hydroxylated (0001) surface of α-quartz SiO₂ with 9.7 geminal silanol groups nm⁻², etch step (*O)2Si(OH)2 + HF(g) + HF(g) → (*O)2SiF(OH) + HF(g) + H2O(g) (HF replacing OH, with a second HF as the proton's relay), 1.44 nm² cell / ωB97M-V//r2SCAN+rVV10 (remark: r2SCAN+rVV10 missed its lab check on barriers) / energy barrier from the adsorbed state 0.73 eV / transition state energy with respect to the separated reactants -0.10 eV / reverse barrier height referenced to the adsorbed products 1.05 eV / overall energy barrier, desorption included (largest energy rise from any state to any later state) 1.06 eV
Si₀.₅Ge₀.₅(100)-(2×1), with one H on each dimer atom, etch step H(g) → H (on its neighbour Si), with the surface's Ge-Si parted (the first reaction of H• near the Ge-Si back bond of (*Si)2(*SiH)GeH), at a site where one Si atom starts bonded to Si at 2.35, Ge at 2.38, Ge at 2.40, Ge at 2.41 Å, 1.22 nm² cell / r2SCAN+rVV10 (remark: this method missed its lab check on barriers; another bond may react more easily; no saddle was found; one random arrangement of the alloy; semilocal DFT tends to lower or remove radicals' barriers) / activation barrier relative to the initial state 0.00 eV
clean (110) facet of Mo, reaction SiMe3(OMe) → SiMe3* + OMe* (SiMe3(OMe) = methoxytrimethylsilane), 1.12 nm² cell / rev-vdW-DF2//r2SCAN+rVV10 (remark: r2SCAN+rVV10 missed its lab check on barriers) / reaction barrier from the adsorbed state 0.42 eV / ETS relative to the separated reactants -0.43 eV
clean Si(001) 2×1, reaction SiCl2(g) → SiCl2* (addition to dangling bonds; the Si atom bridges the two sites) at the two atoms of one dimer (bare Si and bare Si), 2.36 nm² cell / r2SCAN+rVV10 (remark: this method missed its lab check on barriers; no saddle was found) / activation barrier from the start of the path 0.00 eV